We ran DFT-r2SCAN on tetragonal Ba2Pt3AuSn4 (No. 115) and found that its average Bader volume per Ba atom is 25.7 Å3, its average Bader volume per Pt atom is 27.5 Å3, its average Bader volume per Au atom is 25.6 Å3 and its average Bader volume per Sn atom is 21.9 Å3.
When AgCu2F8 (I222) is calculated with DFT-r2SCAN, the average Bader volume per Ag atom is 14.6 Å3, the average Bader volume per Cu atom is 8.5 Å3 and the average Bader volume per F atom is 13.6 Å3.
When orthorhombic ScMgGaSn (No. 47) is calculated with DFT-r2SCAN, the average Bader volume per Sc atom is 12.9 Å3, the average Bader volume per Mg atom is 7.0 Å3, the average Bader volume per Ga atom is 27.2 Å3 and the average Bader volume per Sn atom is 33.9 Å3.
We ran r²SCAN+U on monoclinic LaZnFe2O6 (No. 6) and found that its average Bader volume per La atom is 17.0 Å3, its average Bader volume per Zn atom is 10.3 Å3, its average Bader volume per Fe atom is 7.1 Å3 and its average Bader volume per O atom is 11.8 Å3.